## monoclinic Hg₄Zn₂Se₃Te₃ [Pm]
DFT-r2SCAN results
lattice constant a: 7.613 Å
lattice constant b: 4.379 Å
lattice constant c: 10.80 Å

## cubic RhCo₃N [Pm3̄m], neutral N-site vacancy, 40-atom cell
DFT-r2SCAN results
mean outward shift of the defect site's first shell of neighbours: -0.106 Å
largest shift of a host atom: 0.106 Å

## trigonal MgGa₂SnO₆ [P3̄m1], neutral Sn-site vacancy, 40-atom cell
MS2 results
remark: doubtful: the moment doesn't fit the electron count, so bands are partly filled on this k-mesh
net spin moment of the cell: 3.526 μB
largest spin moment on one atom: 0.469 μB

## tetragonal Cs₂MgCl₄ [I4/mmm]
DFT-HSE06 results
energy of formation: -2.1 eV per atom